| crystal | case | method | remark | O Bader charge (ground state) [e] | Bader charge of O with the core hole (hole charge included) [e] |
|---|---|---|---|---|---|
| clean monoclinic HfO2(-111) slab | surface O atom (bonded to 2 Hf, and to Si of the adsorbate; 0.1 Å above the adsorbate-free surface's top heavy atom) beside intact adsorbed Si2Cl6, θ = 0.76 nm⁻² | r2SCAN on r2SCAN+rVV10 geometries | at best metastable, as a reacted form is lower | -1.49 | -0.89 |